Calculated properties

Q: What does strained cells' levels (r2SCAN, without spin-orbit coupling) give for ZnInSbTe (R3m)?
A: The deformation potential constant for holes is 3.2 eV.